r2SCAN+rVV10 shifted to the HSE06 gap predicts that (CO2)(Cl2) [C2/m, monoclinic] has a refractive index at 589 nm (along b) of 1.46, a refractive index at 589 nm (at 47° from a) of 1.47 and a refractive index at 589 nm (at 28° from c) of 1.89.
r2SCAN+rVV10 shifted to the HSE06 gap gives the indium aluminum arsenide InAl2As3 [Cc, monoclinic] a refractive index at 589 nm (at 20° from c) of 3.41, a refractive index at 589 nm (along b) of 3.44 and a refractive index at 589 nm (at 40° from a) of 3.46.
r2SCAN shifted to the HSE06 gap predicts that SrMgAmRuO6 [Pc, monoclinic] has a refractive index at 589 nm (along c) of 2.87, a refractive index at 589 nm (along b) of 3.01 and a refractive index at 589 nm (perpendicular to the bc plane) of 3.31.
r2SCAN+rVV10 shifted to the HSE06 gap predicts that BaGd2S4 [Pnma] has a refractive index at 589 nm (along a) of 2.47, a refractive index at 589 nm (along b) of 2.53 and a refractive index at 589 nm (along c) of 2.52.
r2SCAN+rVV10 shifted to the HSE06 gap gives CsKCuBr4 [P21/m] a refractive index at 589 nm (along b) of 1.44, a refractive index at 589 nm (at 37° from a) of 1.98 and a refractive index at 589 nm (at 48° from c) of 2.09.
r2SCAN+rVV10 shifted to the HSE06 gap predicts that CuSbTe2 [Pnma, orthorhombic] has a refractive index at 589 nm (along a) of 4.69, a refractive index at 589 nm (along b) of 4.82 and a refractive index at 589 nm (along c) of 5.15.
r2SCAN+rVV10 shifted to the HSE06 gap gives Cs5AgPoO2 [P4/mmm, tetragonal] a refractive index at 589 nm (across c) of 2.00 and a refractive index at 589 nm (along c) of 2.11.
r2SCAN+rVV10 shifted to the HSE06 gap gives the cesium manganese sulfide Cs2MnS2 [Ibam, orthorhombic] a refractive index at 589 nm (along a) of 2.03, a refractive index at 589 nm (along b) of 2.02 and a refractive index at 589 nm (along c) of 2.15.